Calculated properties

a-WO3 with 4.1 OH/nm² (W native oxide model), H2 adsorbed on a full inhibitor layer of ethanol (bound by EtOH + OH* → C2H5O* + H2O; 3.4 per nm²), in-plane cell area 1.46 nm² by ωB97M-V//r²SCAN+rVV10 (remark: r2SCAN+rVV10 missed its lab check on layers' densities and losses; one patch of a glass that a learned potential made) → molecular ΔE_ads (negative for binding) -0.12 eV
bare (100) face of TiN, Mo(CO)6 adsorbed on a full inhibitor layer of hexanethiol (bound by HexSH → C6H13S* + ½ H2; 5.6 per nm²), less one molecule per cell,, in-plane cell area 1.78 nm² by r²SCAN+rVV10 (remark: not checked against measurements) → molecular ΔE_ads (negative for binding) -0.55 eV
amorphous Al2O3 with 7.2 F per nm², tricarbonyl(2,3-dimethylbutadiene)ruthenium adsorbed, 1.11 nm² cell by r²SCAN+rVV10 (remark: not checked against measurements; one patch of a glass that a learned potential made; the slab has a lower form) → molecular ΔE_ads (negative for binding) -1.23 eV
W(110), with half a layer of O in threefold hollows (2×1), tricarbonyl(trimethylenemethane)ruthenium adsorbed on a full inhibitor layer of aniline (bound by aniline → C6H6N* + ½ H2; 3.5 per nm²), less one molecule per cell,, 1.70 nm² cell by r²SCAN+rVV10 (remark: not checked against measurements) → molecular ΔE_ads (negative for binding) -0.98 eV
hydroxylated monoclinic HfO2(-111), with 2.3 terminal OH and 2.3 bridging OH per nm², bis(cyclopentadienyl)ruthenium adsorbed, 1.31 nm² cell by ωB97M-V//r²SCAN+rVV10 (remark: not checked against measurements; the reference surface relaxed to a lower form) → molecular ΔE_ads (negative for binding) -0.91 eV
bare Mo(110) surface, H2 adsorbed on a full inhibitor layer of 2,2,6,6-tetramethyl-3,5-heptanedione (enol) (bound by Hthd → C11H19O2* + ½ H2; 1.3 per nm²), in-plane cell area 1.54 nm² by r²SCAN+rVV10 (remark: this method missed its lab check on layers' densities and losses; a bond of the adsorbed molecule is much longer than in the gas) → molecular ΔE_ads (negative for binding) -0.48 eV
bare Cu(111) surface, dicobalt hexacarbonyl tert-butylacetylene adsorbed on a full inhibitor layer of aniline (bound by aniline → C6H6N* + ½ H2; 5.4 per nm²), less one molecule per cell,, in-plane cell area 1.48 nm² by rev-vdW-DF2//r²SCAN+rVV10 (remark: not checked against measurements) → molecular ΔE_ads (negative for binding) -0.74 eV
α-cristobalite SiO2(101) slab with 4.9 Si-H terminations per nm² of surface, methoxo(methyl)bis(methylcyclopentadienyl)hafnium adsorbed, in-plane cell area 1.63 nm² by HSE06-D3(BJ)//r²SCAN+rVV10 (remark: not checked against measurements) → molecular ΔE_ads (negative for binding) -0.79 eV
Ru(0001), with a full layer of H in fcc hollows, bis(cyclopentadienyl)ruthenium adsorbed, 1.01 nm² cell by r²SCAN+rVV10 (remark: not checked against measurements) → molecular ΔE_ads (negative for binding) -0.63 eV
disordered RuO2 layer on Ru(0001), with 3.8 OH per nm² (a model of ruthenium's native oxide), HfCl4 adsorbed on a full inhibitor layer of butanethiol (bound by BuSH + OH* → C4H9S* + H2O; 3.8 per nm²), less one molecule per cell,, in-plane cell area 1.57 nm² by rev-vdW-DF2//r²SCAN+rVV10 (remark: not checked against measurements; includes a rearrangement of the surface; its electronic state is in doubt; one patch of a glass that a learned potential made; the reference layer relaxed to a lower form) → molecular ΔE_ads (negative for binding) -1.41 eV
amorphous Si3N4 with 4.3 NH2 and 4.3 NH per nm², carrying the product of N-H* + Ru(acac)2(CO)2 → N-Ru(acac)(CO)2* + Hacac, H2 adsorbed, 2.33 nm² cell by HSE06-D3(BJ)//r²SCAN+rVV10 (remark: not checked against measurements; one patch of a glass that a learned potential made; the precursor's own reaction is doubtful; the slab has a lower form) → molecular ΔE_ads (negative for binding) -0.45 eV
Cl-capped silicon (100)-(2×1) surface, one Cl on each atom of the dimers, MoOCl4 adsorbed, in-plane cell area 1.18 nm² by r²SCAN+rVV10 (remark: not checked against measurements) → molecular ΔE_ads (negative for binding) -0.46 eV
Co native oxide surface model: wurtzite CoO(0001), 5.7 OH/nm², all bridging, MoO2Cl2 adsorbed on a full inhibitor layer of butanethiol (bound by BuSH + OH* → C4H9S* + H2O; 5.7 per nm²), in-plane cell area 1.40 nm² by optB88-vdW//r²SCAN+rVV10 (remark: not checked against measurements; this method nearly closes the oxide's gap) → molecular ΔE_ads (negative for binding) -0.45 eV
hydroxylated m-ZrO2(-111) with 4.5 bridging OH/nm², tetrakis(dimethylamido)zirconium adsorbed on a full inhibitor layer of acetylacetone (enol) (bound by Hacac + OH* → C5H7O2* + H2O; 3.0 per nm²), in-plane cell area 1.33 nm² by r²SCAN+rVV10 (remark: not checked against measurements) → molecular ΔE_ads (negative for binding) -0.67 eV